Computed values

Calculations on C7Cl5N (Pc) with HISS yield a calculated energy band gap of 4.4 eV.

Calculations on CrFe5Pt (R3m) with DFT (PBEsol) yield a crystal density of 10.60 g/cm³, an average distance from each atom to its closest neighbor of 2.475 Å, a lattice constant a of 2.586 Å, a c of 42.68 Å and an avg. NN distance at the Pt site (12 neighbors) of 2.629 Å.

With r2SCAN meta-GGA, we obtain for Ta2Mo4C3 (C2/m) (C2/m order with 44% unlike pairs) a crystal density of 11.13 g/cm³, an average distance from each atom to its closest neighbor of 2.130 Å, a lattice constant a of 10.84 Å, a b lattice parameter of 3.078 Å, a c of 7.157 Å and a ∠(a, c) of the conventional cell of 102.4 °.

Calculations on ordered BaMg0.75Zn0.25 (P4/mmm) (biaxially strained by -1.2% in the (001) plane) with r2SCAN meta-GGA yield an atomic volume of 39 Å³/atom.

Calculations on Sr2MgH6 (P-3m1) (+1% axial strain in the [11-20] direction) with DFT (PBEsol) yield an atomic volume of 12 Å³/atom.

With DFT (PBEsol), we obtain for Al5GaP5As (Pmm2) (shear strain of +6.75% between the [001] and [010] directions) an average electron effective mass of 0.32 mₑ.

With AM05, we obtain for GaAlSTeSe (P1) (P1 atomic arrangement with 36% mixed pairs) a calculated energy band gap of 2.1 eV.

Calculations on Fe2InTaO6 (R3) with PBEsol+DMFT yield a maximum dynamically screened moment of a d shell in the paramagnetic state of 3.848 Bohr magnetons and a largest unscreened (instantaneous) d-shell local moment of 3.870 Bohr magnetons.